Calculated properties

According to optB88-vdW//rev-vdW-DF2, Ru(C2H5) adsorbed on Ru(0001) (remark: the same calculation in rev-vdW-DF2 missed its lab check) has an energy of formation from Ru(s), CH<sub>4</sub>(g) and H<sub>2</sub>(g) of 1.95 eV.
According to DD-PBE0, interstitial Cl in amorphous InGaZnO4 of low density (5.53 g/cm³) (mean over sites, Fermi level at the conduction band minimum, against ½Cl2) (remark: a learned potential made the glass; not checked against measurements) has an E<sub>f</sub> (q = -1) of -1.56 eV.